First-principles data

Q: What does DFT (r2SCAN) give for an O atom (bonded to 3 Ga; 2.17 Å from the defect) at an O vacancy (charge +2; the missing O was bonded to 1 In, 1 Ga and 1 Zn; nearest metals Ga at 2.0 Å, Zn at 2.1 Å, In at 2.3 Å, Ga at 2.6 Å and Ga at 3.3 Å) in amorphous InGaZnO4 of low density (5.53 g/cm³) (remark: such values missed their lab check; a learned potential made the glass; includes a lasting rearrangement of the glass)?
A: The oxygen-17 quadrupolar coupling C_Q is 6.05 MHz and the asymmetry parameter of the nuclear quadrupole interaction is 0.10.

Q: What does PBE0-D3(BJ)//ωB97X-D3(BJ) give for the gas-phase dissociative ionization e⁻ + RuEt(CO)2 → RuEt(CO) + CO⁺ + 2 e⁻ (remark: not checked against measurements)?
A: The thermodynamic threshold (T = 0 K) is 15.99 eV.

Task: estimate the DFT (r2SCAN) result for the (F(O) + N(O)) complex in wurtzite zinc oxide (charge 0, Cs symmetry, atom: the defect's N, with 4 Zn as neighbours).
Answer: Einstein frequency along the stiffest axis (all other atoms fixed) 650 cm⁻¹, ν̃_E (intermediate-stiffness axis, all other atoms fixed) 611 cm⁻¹ and ν̃_E (softest axis, all other atoms fixed) 531 cm⁻¹

Q: What does optB88-vdW//r2SCAN+rVV10 give for MoO2Cl2 adsorbed on a full inhibitor layer of acetylacetone (enol) (bound by Hacac + OH* → C5H7O2* + H2O; 4.1 per nm²), less one molecule per cell, on amorphous MoO3 with an OH density of 4.1 nm⁻², as a model of native Mo oxide (1.46 nm² cell) (remark: not checked against measurements; it binds more strongly between the inhibitors; one patch of a glass that a learned potential made; the inhibitor has turned some surface atoms into loose molecules, and may etch)?
A: The E_ads of the molecule (negative = bound) is -0.74 eV.